{"formula": "hydrogenated amorphous silicon (a-Si:H) containing 10% hydrogen (H₁₂Si₁₀₈ supercell)", "case": "reaction Si-Si + H2S → Si-SH + H-Si of one molecule with one Si-Si bond, at one 2.39 Å bond picked for a low transition state, with the attacked Si bonded to 4 Si, and the leaving Si to 4 Si at angles of 94°, 120° and 124° to the bond, in the product", "xc": "r2SCAN+rVV10", "remark": "a learned potential made the glass", "attacked silicon to leaving silicon distance [angstrom]": 3.19, "distance between the attacked Si and the S of the molecule [angstrom]": 2.19, "distance between the attacking molecule's sulfur and the transferring hydrogen [angstrom]": 2.58, "distance of the transferred hydrogen atom from the leaving silicon atom [angstrom]": 1.50}